Formula, Case, Theory, Remark, Thermochemical threshold E_th(0 K) [eV]
the gas-phase ion-pair formation e⁻ + C2H4 → CH2⁺ + CH2⁻ + e⁻, parent molecule: ethylene, r2SCAN-D4//ωB97X-D3(BJ), not checked against measurements, 16.96
the gas-phase dissociative electron attachment e⁻ + SiH3Cl → SiH2Cl⁻ + H, -, r2SCAN-D4//ωB97X-D3(BJ), not checked against measurements, 2.01
gas-phase dissociative ionization e⁻ + TaEtCl → TaCl + C2H5⁺ + 2 e⁻, -, B2GP-PLYP-D3(BJ)//ωB97X-D3(BJ), not checked against measurements; a ground state's spin is unsure; spin-contaminated, 11.36
gas-phase ion-pair formation e⁻ + SiH3(Me-amd) → SiH2(Me-amd)⁺ + H⁻ + e⁻, "Me-amd: N,N'-dimethylacetamidinato", CCSD(T)//ωB97X-D3(BJ), not checked against measurements, 7.56
SbF₂ + H⁻ channel of DEA to gaseous SbHF₂, -, ωB97M-V//ωB97X-D3(BJ), not checked against measurements, 1.90
Si(SiCl₃) + Cl⁻ channel of DEA to gaseous Si(SiCl₃)Cl, -, CCSD(T)//ωB97X-D3(BJ), not checked against measurements, 0.67
IrH₂ + O⁻ channel of DEA to gaseous Ir(O)H₂, -, PBE0-D3(BJ)//ωB97X-D3(BJ), not checked against measurements, 3.11
gas-phase dissociative electron attachment e⁻ + ScHEt2 → ScHEt + C2H5⁻, -, r2SCAN-D4//ωB97X-D3(BJ), not checked against measurements, 3.13
"dissociative attachment of a free electron to TiCl₂I (gas phase, products TiClI⁻ and Cl)", -, ωB97M-V//ωB97X-D3(BJ), not checked against measurements; a ground state's spin is unsure, 2.84
Sc⁺ production in the gas phase through e⁻ + ScS → Sc⁺ + S + 2e⁻, -, PBE0-D3(BJ)//ωB97X-D3(BJ), not checked against measurements, 11.33
"H⁻ formation from gaseous CHCl₂I by electron-induced ion-pair dissociation, leaving CCl₂I⁺", -, B2GP-PLYP-D3(BJ)//ωB97X-D3(BJ), not checked against measurements, 11.06
the gas-phase dissociative electron attachment e⁻ + SeMe(NCO) → SeMe⁻ + NCO, -, ωB97M-V//ωB97X-D3(BJ), not checked against measurements, 0.90
the gas-phase dissociative electron attachment e⁻ + IrCp(C2H4) → IrCp⁻ + C2H4, -, ωB97M-V//ωB97X-D3(BJ), not checked against measurements, 1.76
"H⁻ formation from gaseous RuH₂(CO)₃ by electron-induced ion-pair dissociation, leaving RuH(CO)₃⁺", -, r2SCAN-D4//ωB97X-D3(BJ), not checked against measurements, 9.66
gas-phase Mo(C₂H₄)(CO)⁺ production via e⁻ + Mo(C₂H₄)(CO)₂ → Mo(C₂H₄)(CO)⁺ + CO + 2e⁻, -, CCSD(T)//ωB97X-D3(BJ), not checked against measurements; some of this molecule's thresholds have a large triples correction; a ground state's spin is unsure, 8.54
gas-phase dissociative electron attachment e⁻ + Nb(NtBu)H3 → Nb(NtBu)H2⁻ + H, -, B2GP-PLYP-D3(BJ)//ωB97X-D3(BJ), not checked against measurements, 2.12